DFT results

a mean-field microkinetic model on RPBE//rev-vdW-DF2 (worse than guessing on published processes) predicts that thermal ALD of TiSi2 on Si-terminated C54-TiSi2(111) from TiF4, then SiH3Cl (doses: 10 Pa for 2 s then 100 Pa for 10 s, with 5 s purges) (remark: this model missed its lab check; some by-products' volatility is assumed; saturation is unsure, as dense layers rebuild the surface; no growth of TiSi2; that may be false, as this functional puts deposition too far uphill) has a net Si atom uptake per ALD cycle at 400 °C of 0.00 atoms/nm² and a net Ti atom uptake per ALD cycle at 400 °C of 0.00 atoms/nm².
a mean-field microkinetic model on rev-vdW-DF2 (worse than guessing on published processes) predicts that thermal ALD of TaSi2 on Si-terminated TaSi2(10-12) from TaF5, then SiH4 (doses: 10 Pa for 2 s then 100 Pa for 10 s, with 5 s purges) (remark: this model missed its lab check; some by-products' volatility is assumed; saturation is unsure, as dense layers rebuild the surface; self-limited growth; the amount may depend on the film's assumed reach) has a net Si atom uptake per ALD cycle at 300 °C of 23 atoms/nm², a net Ta atom uptake per ALD cycle at 300 °C of 11 atoms/nm², a net Si atom uptake per ALD cycle at 400 °C of 21 atoms/nm² and a net Ta atom uptake per ALD cycle at 400 °C of 11 atoms/nm².